First-principles data

Crystal; Theory; Remark; 0 K thermochemical threshold energy [eV]
gas-phase ion-pair production with cation rearrangement (e⁻ + GeCl₃(NSi₂H₆) → GeCl₃⁻ + NSi₂H₆⁺ + e⁻); r2SCAN-D4//ωB97X-D3(BJ); not checked against measurements; 5.79
electron-impact cracking of TeO₂Cl gas to TeOCl⁺ + O + 2e⁻; B2GP-PLYP-D3(BJ)//ωB97X-D3(BJ); not checked against measurements; 11.21
Cl⁺ fragment ion production via e⁻ + WCl(NH₂) → W(NH₂) + Cl⁺ + 2e⁻ in the gas phase; CCSD(T)//ωB97X-D3(BJ); "not checked against measurements; a ground state's spin is unsure"; 17.42
gas-phase dissociative electron attachment e⁻ + GaMe(OAc) → Ga(OAc)⁻ + CH3; r2SCAN-D4//ωB97X-D3(BJ); not checked against measurements; 0.95
gas-phase dissociative electron attachment e⁻ + InHMe2 → InMe2⁻ + H; CCSD(T)//ωB97X-D3(BJ); not checked against measurements; 1.70
AsO₂⁺ + OH + 2e⁻ channel in electron ionization of gas-phase AsO₂(OH); CCSD(T)//ωB97X-D3(BJ); not checked against measurements; 13.94
gas-phase negative ion formation via e⁻ + RuHF₃ → RuHF₂ + F⁻; B2GP-PLYP-D3(BJ)//ωB97X-D3(BJ); "not checked against measurements; a ground state's spin is unsure"; -0.24
Cl⁻ + InCl(OH₂)⁺ ion-pair channel of gas-phase InCl₂(OH₂) under electron impact; B2GP-PLYP-D3(BJ)//ωB97X-D3(BJ); not checked against measurements; 7.10